DFT results

Task: estimate the r²SCAN result for SrGe₆ [No. 63].
Answer: formation energy per atom -0.1 eV atom⁻¹

Task: estimate the r2SCAN+rVV10 result for spinel CdFe2O4 [Fd-3m].
Answer: maximum atomic magnetic moment μ_max 3.90 Bohr magnetons, Js 0.00 T and energy gain of the FM state over the most stable alternative spin configuration -60 meV per magnetic atom

Q: What does r2SCAN+D3 give for CaBr₂·6H₂O [No. 150]?
A: The theoretical Eg is 4.7 eV.

Q: What does r2SCAN+rVV10 give for BiNi₃O₆ [No. 12]?
A: The net spin moment is 0.3 μB per atom.

Q: What does r²SCAN give for AcHfF₇ [No. 146]?
A: The cell volume per atom is 13 Å3/atom.

Q: What does HSE06 give for AlTi₃N₅ [No. 8]?
A: The theoretical minimum direct band gap is 2.61 eV.

Q: What does PBE give for Rb₄Fe₄O₇Cl₂ [No. 147]?
A: The maximum atomic magnetic moment μ_max is 3.16 Bohr magnetons, the Js is 0.00 T and the energy gain of the FM state over the most stable alternative spin configuration is -651 meV per magnetic atom.

Task: estimate the r2SCAN+rVV10 result for Gd₂WO₆ [No. 68].
Answer: theoretical Eg 3.2 eV

Task: estimate the PBE result for LaMgIO₆ [No. 149].
Answer: cell volume per atom 14 Å3/atom

Task: estimate the r²SCAN result for Mg₃In₂O₆ [No. 12].
Answer: formation energy per atom -2.4 eV atom⁻¹

Q: What does r²SCAN give for LuBeGa [No. 194]?
A: The G is 75.9 GPa and the E-modulus is 178 GPa.

Q: What does r²SCAN give for TiCrC₂ [No. 194]?
A: The maximum atomic magnetic moment μ_max is 0.32 Bohr magnetons and the magnitude of the spin polarisation P at the Fermi energy is 0.0 %.

Task: estimate the r2SCAN+rVV10 result for RaPtBi [No. 187].
Answer: theoretical density 10.75 g/cm3, energy above the lowest-energy combination of other phases -3 meV atom⁻¹, cohesive energy 4.22 eV atom⁻¹ and density of states at the Fermi level 0.78 per eV per atom

Q: What does r2SCAN+U give for Ni2V2O7 [C2/m]?
A: The formation energy per atom is -1.9 eV atom⁻¹.

Task: estimate the PBE result for Cs₄ZrSe₄ [No. 114].
Answer: cell volume per atom 45 Å3/atom

Task: estimate the r²SCAN result for BaSrTiTcO₆ [No. 216].
Answer: formation energy per atom -2.9 eV atom⁻¹

Q: What does r2SCAN+rVV10 give for KPt₃Br₇ [No. 146]?
A: The theoretical density is 6.56 g/cm3, the energy above the lowest-energy combination of other phases is 99 meV atom⁻¹ and the cohesive energy is 3.23 eV atom⁻¹.

Task: estimate the r2SCAN+rVV10 result for NaIn₅Se₄S₄ [No. 216].
Answer: theoretical density 4.90 g/cm3 and cohesive energy 3.50 eV atom⁻¹

When LuGaO3 (phase not stated) is measured, the density is 8.8 g/cm³.
Task: estimate the r²SCAN result for LuGaO3 [R-3].
Answer: theoretical density 8.44 g/cm3, energy above the lowest-energy combination of other phases 121 meV atom⁻¹ and cohesive energy 6.02 eV atom⁻¹

Q: What does r2SCAN+U give for K₅Ti₃O₈ [No. 2]?
A: The cell volume per atom is 21 Å3/atom.

Task: estimate the r²SCAN result for Na₃CrS₄ [No. 217].
Answer: cell volume per atom 21 Å3/atom

Task: estimate the r²SCAN result for EuTiN₂ [No. 59].
Answer: G 61 GPa and E-modulus 158 GPa

Task: estimate the r2SCAN+rVV10 result for KNaPdC2 [P-3m1].
Answer: theoretical Eg 1.2 eV

Task: estimate the r²SCAN result for full-Heusler Ni₂ZrGa.
Answer: net spin moment 0.0 μB per atom